Computed values

| Formula | Space group | Theory | Remark | Alloy formation enthalpy from the P31m parent compounds Ga₃Sc₂AlN₆ and Ga₃Sc₂AlP₆ [meV atom⁻¹] |
|---|---|---|---|---|
| trigonal Ga₃Sc₂AlP₅N | P31m, #157 | DFT-PBEsol | doubtful: the cell and its end members may not have kept one structure | 142.8 |